Calculated properties

crystal, symmetry, case, functional, result
ordered TaMoS2.5Se1.5, Pm, -, rSCAN, theoretical Eg 0.00 eV
molybdenum phosphide, P-6m2, -0.8% [0001] uniaxial strain, PBE, "DOS near EF (about ±0.2 eV) 0.418 states/eV per atom; ⟨vF⟩ 5.883 10⁵ m/s; total energy per atom referenced to zero strain 1.189 meV/atom; σ (uniaxial, tension positive) -3.178 GPa"
Hf2VC3, C2/m, +2% [010] uniaxial strain, PBE, theoretical Eg 0.00 eV
Cs2MoTlF6, Fm-3m, -, PBE, E_form -2.42 eV atom⁻¹
TaGa, P4/mmm, -, optB88-vdW, E_form -0.05 eV atom⁻¹
delafossite AgCrO2, R-3m, -, r2SCAN, maximum local spin moment 2.888 μ_B
In2Ga2PAs2Sb, Pmm2, +0.8% uniaxial strain along [001], revPBE+D3(BJ), cell volume per atom 26.1 Å³/atom
ordered Mg0.5Cd0.5Se0.75Te0.25, Cm, -, PET-OMat-S (machine-learned potential), lowest optical-branch frequency at the BZ center (negative for an imaginary mode) 35.73 cm-1